Calculated properties

| Crystal | Symmetry | System | lab value | Theory | Remark | Result |
|---|---|---|---|---|---|---|
| Ag2 K3 O2 Rb3 | P-4m2, no. 115 | - | - | PBE+U | doubtful: the gap is so narrow that the bands may be inverted | reciprocal of the direction-averaged inverse hole effective mass 1.144 m0 |
| Bi1 Na2 O6 Sb1 | R3, no. 146 | biaxially strained by +1% in the (0001) plane | - | DFT (PBE) | doubtful | reciprocal of the direction-averaged inverse hole effective mass 5.994 m0 |
| Ag2 Cl6 Li1 Sc1 | Fm-3m, no. 225 | - | - | DFT-LDA | - | reciprocal of the direction-averaged inverse hole effective mass 1.182 m0 |
| Ga1 N3 Sc1 Y1 | Imm2, no. 44 | - | - | DFT (PBEsol) | - | reciprocal of the direction-averaged inverse hole effective mass 0.434 m0 |
| Cd2 Ge1 O6 Sn1 | R3, no. 146 | biaxially strained by +1.6% in the (0001) plane | - | DFT-LDA | - | reciprocal of the direction-averaged inverse hole effective mass 2.711 m0 |
| In1 S1 | - | sheet | - | DFT-LDA | - | reciprocal of the direction-averaged inverse hole effective mass 2.576 m0 |
| Al8 Ga1 In1 Sb10 | Cm, no. 8 | - | - | PBE+D3(BJ) | - | reciprocal of the direction-averaged inverse hole effective mass 0.136 m0 |
| rock-salt ZnO | Fm-3m, no. 225 | - | ZnO (wurtzite, P63mc): hole mass = 0.59 m_e | AM05 | - | reciprocal of the direction-averaged inverse hole effective mass 0.767 m0 |
| Al3 Ga1 N4 | Pm, no. 6 | +1.2% shear, axes [100] and [010] | - | DFT (PBEsol) | - | reciprocal of the direction-averaged inverse hole effective mass 0.877 m0; E_strained − E_unstrained 0.490 meV atom⁻¹; stress in shear 1.244 GPa |
| Mo2 S6 W1 | - | sheet | - | GFN1-xTB (tight binding) | - | reciprocal of the direction-averaged inverse hole effective mass 1.454 m0 |
| Pb3W2O9 | R-3c | - | - | DFT (PBE) | - | reciprocal of the direction-averaged inverse hole effective mass 0.845 m0 |
| In1 N4 Sc2 Y1 | I-4m2, no. 119 | +2% (001) biaxial strain, out-of-plane dimension fixed | - | DFT (PBE) | doubtful | reciprocal of the direction-averaged inverse hole effective mass 0.323 m0 |
| Cd1 Mg2 Te4 Zn1 | Pm, no. 6 | - | - | r2SCAN meta-GGA | - | reciprocal of the direction-averaged inverse hole effective mass 0.373 m0 |
| Mo4S4Se3Te | Pm | - | - | rev-vdW-DF2 | - | reciprocal of the direction-averaged inverse hole effective mass 1.005 m0 |
| Ca1 F4 Pb1 | P4/mmm, no. 123 | - | - | rSCAN | - | reciprocal of the direction-averaged inverse hole effective mass 2.429 m0 |
| Br2 Cd1 O2 Zr1 | P4mm, no. 99 | pressure: 4 GPa | - | r2SCAN+rVV10 | - | reciprocal of the direction-averaged inverse hole effective mass 1.548 m0 |
| Ge2 Hf1 O8 Si1 | Pmmm, no. 47 | - | - | DFT (PBEsol) | - | reciprocal of the direction-averaged inverse hole effective mass 1.758 m0 |
| Ge1 O6 Si2 | C222, no. 21 | uniaxial strain ∥ [010]: +1.5%, transverse dimensions constant | - | DFT (PBE) | doubtful | reciprocal of the direction-averaged inverse hole effective mass 3.289 m0 |
| O6 Pb2 Ti1 Zr1 | P4/mmm, no. 123 | - | - | DFT-LDA | - | reciprocal of the direction-averaged inverse hole effective mass 0.435 m0 |
| O2 S1 Zn3 | Imm2, no. 44 | pressure: 6 GPa | - | DFT (PBEsol) | doubtful | reciprocal of the direction-averaged inverse hole effective mass 0.297 m0 |
| AgCu2Al3O6 | C2/m | -1.5% biaxial strain in the (001) plane | - | revPBE+D3(BJ) | - | reciprocal of the direction-averaged inverse hole effective mass 1.416 m0 |
| Ba1 Ca1 Mg4 P4 | P2/m, no. 10 | - | - | r2SCAN meta-GGA | - | reciprocal of the direction-averaged inverse hole effective mass 0.423 m0 |
| Ge5 P6 Si1 | - | sheet, +4.8% in-plane biaxial strain | - | DFT (PBEsol) | - | reciprocal of the direction-averaged inverse hole effective mass 1.122 m0; E_strained − E_unstrained 41.09 meV atom⁻¹; average in-plane stress (tensile positive) 3.979 N/m |
| SnO | Pmn21 | -2% biaxial strain in the (010) plane | - | rVV10 | - | reciprocal of the direction-averaged inverse hole effective mass 0.935 m0; E_strained − E_unstrained 4.124 meV atom⁻¹; mean in-plane stress σ∥ (positive = tensile) -1.583 GPa |
| Na3V6N11 | P4bm | +3.6% biaxial strain in the (100) plane | - | r2SCAN+D3(BJ) | - | reciprocal of the direction-averaged inverse hole effective mass 1.816 m0 |
| Mo1 O6 W1 | Pmm2, no. 25 | uniaxial strain ε = +1.5% along [001] | - | DFT (PBEsol) | doubtful: the gap is so narrow that the bands may be inverted | reciprocal of the direction-averaged inverse hole effective mass 1.640 m0 |
| Hf1 O6 Pb1 Sr2 | P4/mmm, no. 123 | - | - | r2SCAN meta-GGA | doubtful | reciprocal of the direction-averaged inverse hole effective mass 0.555 m0 |
| O5 Ta2 | C2/m, no. 12 | +2% (100) biaxial strain, out-of-plane dimension fixed | - | optB86b-vdW | doubtful | reciprocal of the direction-averaged inverse hole effective mass 1.323 m0 |
| Fe2 Si3 | P-4c2, no. 116 | uniaxial strain ε = +0.75% along [100] | - | DFT (PBEsol) | doubtful: the gap is so narrow that the bands may be inverted | reciprocal of the direction-averaged inverse hole effective mass 0.576 m0 |
| Sc3BN4 | Pm | - | - | DFT (PBE) | - | reciprocal of the direction-averaged inverse hole effective mass 1.064 m0 |
| Ge1 Mg2 O6 Si1 | R3, no. 146 | - | - | DFT (PBE) | - | reciprocal of the direction-averaged inverse hole effective mass 2.305 m0 |
| ScGe2SbTe5 | P3m1 | - | - | rev-vdW-DF2 | - | reciprocal of the direction-averaged inverse hole effective mass 0.126 m0 |